According to rev-vdW-DF2, the intermetallic VW(101) surface (P4/nmm) (film thickness 8.2 Å) has a near-Fermi-level density of states (DOS, window half-width ≈ 0.2 eV) of 0.874 states/eV per atom.

According to HISS, the (101) surface of Mg5Ni (P4/mmm) (9.0 Å film) (remark: doubtful) has a near-Fermi-level density of states (DOS, window half-width ≈ 0.2 eV) of 0.369 states/eV per atom.